DFT results

Q: What does HSE give for the point defect Cr$_{Al}$ in InAl$_{7}$N$_{8}$ in #8 (an ordered alloy, on the 4b site with 4 N neighbours at a mean 1.89 Å)?
A: The distance from the Cr atom to its nearest neighbour, N (charge +2) is 1.77 Å, the displacement of the Cr atom from the lattice site (charge +2) is 0.01 Å, the distance from the Cr atom to its nearest neighbour, N (charge +1) is 1.83 Å, the displacement of the Cr atom from the lattice site (charge +1) is 0.03 Å, the distance from the Cr atom to its nearest neighbour, N (charge 0) is 1.92 Å and the displacement of the Cr atom from the lattice site (charge 0) is 0.05 Å.

Q: What does HSE give for the point defect Cr$_{Al}$ in ScAl$_{7}$N$_{8}$ in #8 (an ordered alloy, on the 2a site with 4 N neighbours at a mean 1.91 Å)?
A: The distance from the Cr atom to its nearest neighbour, N (charge +2) is 1.77 Å, the displacement of the Cr atom from the lattice site (charge +2) is 0.01 Å, the distance from the Cr atom to its nearest neighbour, N (charge +1) is 1.83 Å, the displacement of the Cr atom from the lattice site (charge +1) is 0.05 Å, the distance from the Cr atom to its nearest neighbour, N (charge 0) is 1.94 Å and the displacement of the Cr atom from the lattice site (charge 0) is 0.11 Å.